Calculated properties

Within HSE06, Al4InN5 (space group I-4m2) is found to have a lowest q = 0 optical phonon frequency ν_opt (minus sign if imaginary) of 123.9 cm^-1.
Within PBEsol, Ba2BiO6Sc (space group R-3) is found to have a lowest q = 0 optical phonon frequency ν_opt (minus sign if imaginary) of 15.42 cm^-1, an orientationally averaged electronic relative permittivity εr,∞ of 5.181 and a long-wavelength index of refraction (isotropic average) of 2.276.
InTlAl3Sb5 (space group Imm2) was studied in PET-OMat-S (machine-learned potential), where its lowest q = 0 optical phonon frequency ν_opt (minus sign if imaginary) equals 29.95 cm^-1.
CdO4Zn3 (space group Amm2) was studied in PBEsol, where its lowest q = 0 optical phonon frequency ν_opt (minus sign if imaginary) equals 37.11 cm^-1, its orientation-averaged phonon thermal conductivity at room temperature equals 7.316 W/mK and its mean κ_lat of the monoisotopic crystal at room temperature equals 7.537 W/mK.
Zn2GaAl2 (space group P-3m1) was studied in SevenNet-l3i5 (machine-learned potential), where its lowest q = 0 optical phonon frequency ν_opt (minus sign if imaginary) equals 60.33 cm^-1.
CuHf3 (space group P4/mmm) was studied in PBEsol, where its lowest q = 0 optical phonon frequency ν_opt (minus sign if imaginary) equals 80.13 cm^-1, its phonon-limited in-plane resistivity ρab at room temperature equals 35.41 uOhm cm, its c-axis ρe-ph at room temperature equals 56.59 uOhm cm, its electron-phonon mass enhancement parameter λ equals 0.401 and its mean free path of electrons at room temperature equals 4.064 nm.
As3Ga4Sb (space group P3m1) was studied in PBEsol, where its lowest q = 0 optical phonon frequency ν_opt (minus sign if imaginary) equals 38.99 cm^-1, its orientation-averaged phonon thermal conductivity at room temperature equals 18.73 W/mK, its 300 K lattice thermal conductivity (LTC) transverse to the c axis equals 20.53 W/mK, its lattice thermal conductivity parallel to c (300 K) equals 15.14 W/mK and its mean κ_lat of the monoisotopic crystal at room temperature equals 19.06 W/mK.
Within PBEsol, cubic AsGa (+2.25% shear strain between [110] and [001]) is found to have a lowest q = 0 optical phonon frequency ν_opt (minus sign if imaginary) of 260.6 cm^-1.
Within PBEsol, BaInPdSi2 (space group I4mm) is found to have a lowest q = 0 optical phonon frequency ν_opt (minus sign if imaginary) of 54.03 cm^-1, a phonon-limited in-plane resistivity ρab at room temperature of 27.54 uOhm cm, a c-axis ρe-ph at room temperature of 23.64 uOhm cm, an electron-phonon mass enhancement parameter λ of 0.401 and a mean free path of electrons at room temperature of 8.626 nm.
Within PBEsol, GeSn7 (space group Cm) (at 4 GPa) is found to have a lowest q = 0 optical phonon frequency ν_opt (minus sign if imaginary) of 13.67 cm^-1.
Al4AsP3 (space group I-42m) was studied in GFN1-xTB (tight binding), where its lowest q = 0 optical phonon frequency ν_opt (minus sign if imaginary) equals 100.8 cm^-1.
Within r2SCAN, PbSnSe2 (space group P4/mmm) (+0.8% biaxial strain in the (001) plane) is found to have a lowest q = 0 optical phonon frequency ν_opt (minus sign if imaginary) of -74.87 cm^-1.
Cd5MgTe6 (space group R3) was studied in PBEsol, where its lowest q = 0 optical phonon frequency ν_opt (minus sign if imaginary) equals 27.91 cm^-1.
Within r2SCAN+D4, K2NiF4-type Ca2O4Si (+2% biaxial strain in the (100) plane, other dimensions held) is found to have a lowest q = 0 optical phonon frequency ν_opt (minus sign if imaginary) of 187.8 cm^-1, an orientationally averaged electronic relative permittivity εr,∞ of 3.495 and a long-wavelength index of refraction (isotropic average) of 1.869. Measurements on unstrained Ca2O4Si (β (larnite), P21/c) find a refractive index of 1.715 (at 589 nm).
Within PET-OMAD-S (machine-learned potential), AuPSr2 (space group Fm-3m) is found to have a lowest q = 0 optical phonon frequency ν_opt (minus sign if imaginary) of 75.11 cm^-1.
As4Zr3 (space group I-43d) was studied in r2SCAN, where its lowest q = 0 optical phonon frequency ν_opt (minus sign if imaginary) equals 96.14 cm^-1.